DFT results

* Ti$_3$MoWAl [I4/mmm]: PBEsol+DMFT largest lasting moment of a d shell in the paramagnet 0.135 μB, largest instantaneous moment of a d shell 1.759 μB, mass enhancement of the quasiparticles 1.107
* Hf$_2$SnNbO$_8$ [Cmm2]: PBEsol+DMFT largest lasting moment of a d shell in the paramagnet 0.761 μB, largest instantaneous moment of a d shell 1.471 μB
* PdSe$_2$F [C222$_1$]: PBEsol+DMFT largest lasting moment of a d shell in the paramagnet 0.151 μB, largest instantaneous moment of a d shell 1.003 μB, mass enhancement of the quasiparticles 1.184
* V2TiWS8 [Pmm2]: PBEsol+DMFT largest lasting moment of a d shell in the paramagnet 0.689 μB, largest instantaneous moment of a d shell 1.840 μB, mass enhancement of the quasiparticles 1.504
* CoLi$_7$ [I4/mmm]: PBEsol+DMFT largest lasting moment of a d shell in the paramagnet 1.787 μB, largest instantaneous moment of a d shell 1.896 μB
* CaInCrF$_6$ [P312]: PBEsol+DMFT largest lasting moment of a d shell in the paramagnet 2.937 μB, largest instantaneous moment of a d shell 3.019 μB
* HfCo$_2$ZnGe$_2$ [P-3m1]: PBEsol+DMFT largest lasting moment of a d shell in the paramagnet 0.184 μB, largest instantaneous moment of a d shell 1.364 μB, mass enhancement of the quasiparticles 1.296
* YTiIr$_2$ [P4/mmm]: PBEsol+DMFT largest lasting moment of a d shell in the paramagnet 0.152 μB, largest instantaneous moment of a d shell 1.534 μB, mass enhancement of the quasiparticles 1.058
* Nb$_6$InSn [Pm-3]: PBEsol+DMFT largest lasting moment of a d shell in the paramagnet 0.190 μB, largest instantaneous moment of a d shell 1.752 μB, mass enhancement of the quasiparticles 1.143
* Fe$_7$Al$_2$ [P-3m1], +3.6% (0001) biaxial strain, out-of-plane dimension fixed: PBEsol+DMFT largest lasting moment of a d shell in the paramagnet 2.398 μB, largest instantaneous moment of a d shell 2.665 μB
* YFe$_2$Si$_2$ [I4/mmm]: PBEsol+DMFT largest lasting moment of a d shell in the paramagnet 0.371 μB, largest instantaneous moment of a d shell 1.706 μB, mass enhancement of the quasiparticles 1.424
* PdAl2Se4 [P-42m]: PBEsol+DMFT largest lasting moment of a d shell in the paramagnet 0.244 μB, largest instantaneous moment of a d shell 0.899 μB, mass enhancement of the quasiparticles 1.238
* La2GaNiB2N2 [P-4m2]: PBEsol+DMFT largest lasting moment of a d shell in the paramagnet 0.074 μB, largest instantaneous moment of a d shell 1.030 μB, mass enhancement of the quasiparticles 1.111
* Na$_2$LiMoF$_6$ [Fm-3m]: PBEsol+DMFT largest lasting moment of a d shell in the paramagnet 2.847 μB, largest instantaneous moment of a d shell 2.946 μB
* Hf$_2$TiN [P6$_3$/mmc]: PBEsol+DMFT largest lasting moment of a d shell in the paramagnet 0.200 μB, largest instantaneous moment of a d shell 1.646 μB, mass enhancement of the quasiparticles 1.140
* Cu$_3$NbSe$_3$Te [R3m]: PBEsol+DMFT largest lasting moment of a d shell in the paramagnet 0.072 μB, largest instantaneous moment of a d shell 1.708 μB
* HfV$_2$S$_4$Se$_2$ [P-3m1]: PBEsol+DMFT largest lasting moment of a d shell in the paramagnet 0.871 μB, largest instantaneous moment of a d shell 1.953 μB, mass enhancement of the quasiparticles 1.823
* CoIn [Pm-3m], on the lattice of RhIn: PBEsol+DMFT largest lasting moment of a d shell in the paramagnet 0.521 μB, largest instantaneous moment of a d shell 1.479 μB, mass enhancement of the quasiparticles 2.165
* kotulskite (PdTe) [P63/mmc]: PBEsol+DMFT largest lasting moment of a d shell in the paramagnet 0.030 μB, largest instantaneous moment of a d shell 0.740 μB, mass enhancement of the quasiparticles 1.028
* Hg2MnZnS2Se2 [P1], +3% biaxial strain in the (001) plane, other dimensions held: PBEsol+DMFT largest lasting moment of a d shell in the paramagnet 4.821 μB, largest instantaneous moment of a d shell 4.840 μB
* TaNbSi$_4$ [Cm]: PBEsol+DMFT largest lasting moment of a d shell in the paramagnet 0.092 μB, largest instantaneous moment of a d shell 1.708 μB, mass enhancement of the quasiparticles 1.026
* FePd$_3$ [I4/mmm]: PBEsol+DMFT largest lasting moment of a d shell in the paramagnet 3.005 μB, largest instantaneous moment of a d shell 3.106 μB
* Y$_2$IrRh [Fm-3m]: PBEsol+DMFT largest lasting moment of a d shell in the paramagnet 0.072 μB, largest instantaneous moment of a d shell 1.182 μB, mass enhancement of the quasiparticles 1.077
* NbAs (niobium monoarsenide) [P-6m2]: PBEsol+DMFT largest lasting moment of a d shell in the paramagnet 0.061 μB, largest instantaneous moment of a d shell 1.728 μB, mass enhancement of the quasiparticles 1.101
* rutile MoO2 [P42/mnm]: PBEsol+DMFT largest lasting moment of a d shell in the paramagnet 1.633 μB, largest instantaneous moment of a d shell 2.122 μB
* MnCo$_2$Al$_4$ [R-3m]: PBEsol+DMFT (remark: not the ground state) largest lasting moment of a d shell in the paramagnet 2.768 μB, largest instantaneous moment of a d shell 3.062 μB
* Rh$_2$In$_2$Sn [P-3m1], -3% equibiaxial strain in (0001): PBEsol+DMFT largest lasting moment of a d shell in the paramagnet 0.024 μB, largest instantaneous moment of a d shell 1.121 μB, mass enhancement of the quasiparticles 1.068
* NbSnSSe$_3$ [P3m1]: PBEsol+DMFT largest lasting moment of a d shell in the paramagnet 0.297 μB, largest instantaneous moment of a d shell 1.718 μB, mass enhancement of the quasiparticles 1.162
* LiNi2P2 [I4/mmm], +3% biaxial strain in the (001) plane: PBEsol+DMFT largest lasting moment of a d shell in the paramagnet 0.063 μB, largest instantaneous moment of a d shell 0.994 μB, mass enhancement of the quasiparticles 1.224
* ZrNbMoP$_3$ [R3]: PBEsol+DMFT largest lasting moment of a d shell in the paramagnet 0.066 μB, largest instantaneous moment of a d shell 1.755 μB, mass enhancement of the quasiparticles 1.064
* TiSnTe4 [P3m1]: PBEsol+DMFT largest lasting moment of a d shell in the paramagnet 0.137 μB, largest instantaneous moment of a d shell 1.517 μB, mass enhancement of the quasiparticles 1.062
* LaNi$_2$As$_2$ [Fmmm]: PBEsol+DMFT largest lasting moment of a d shell in the paramagnet 0.059 μB, largest instantaneous moment of a d shell 0.974 μB, mass enhancement of the quasiparticles 1.196